DFT results

According to PBEsol on HSE06 geometries, a cobalt substitutional on magnesium (CoMg) in B1 magnesium monoxide (charge -1, spin 1, about Oh symmetry, nucleus: Mg with 6 O at 2.01 to 2.11 Å, 4.22 Å from the atom with the most spin, mean of 6 alike) has a ²⁵Mg quadrupolar coupling constant CQ of -3.93 MHz and a Voronoi spin population of the atom of 0.004 electrons.